First-principles data

| Formula | Case | Method | Remark | Ni 2p3/2 chemical shift referenced to the substrate's own Ni 2p3/2 line [eV] |
|---|---|---|---|---|
| clean NiSi(010) slab (Miller indices referred to the Pnma cell with b shortest) | surface Ni atom (bonded to 4 Si, and to O of the adsorbate; 0.1 Å above the adsorbate-free surface's top heavy atom) beside intact adsorbed Si(OEt)4, surface coverage 0.44 nm⁻² | PBEsol ΔSCF on r2SCAN+rVV10 geometries | its lab check passed, but had no case like this; the thin slab distorts; the surface is metastable, as it has a lower form | -0.82 |
| Ni(111) (clean surface) | surface Ni atom (bonded to 9 Ni, and to Mo of the adsorbate; 0.2 Å below the adsorbate-free surface's top heavy atom) beside the adsorbed product of the step MoCl5 → MoCl4* + Cl*, surface coverage 1.20 nm⁻² | RPBE ΔSCF on r2SCAN+rVV10 geometries | its lab check passed, but had no case like this; the product may have lower forms; about the mean of a spin-split line | 0.36 |